{"formula": "amorphous SiO₂ film surface with an areal OH density of 4.1/nm²", "case": "reaction O-H* + Ta(NMe2)5 → O-Ta(NMe2)4* + HNMe2 (Ta(NMe2)5 = pentakis(dimethylamido)tantalum) at a full inhibitor layer of (dimethylamino)trimethylsilane (bound by SiMe3(NMe2) + H* → SiC3H9* + C2H7N; 2.8 per nm²), less one molecule per cell,, supercell area of 1.45 nm²", "xc": "optB88-vdW//r²SCAN+rVV10", "remark": "not checked against measurements; one patch of a glass that a learned potential made; the slab has a lower form", "transition-state energy (relative to the separated reactants) [eV]": -0.44, "activation barrier (from the adsorbed state) [eV]": 0.56, "shift of the transition-state energy by the inhibitor (inhibited less uninhibited surface, each at its best site) [eV]": 1.02, "reaction energy (from the separated reactants to the adsorbed products) [eV]": -1.06, "reaction energy (from the separated reactants to the separated products) [eV]": -0.66}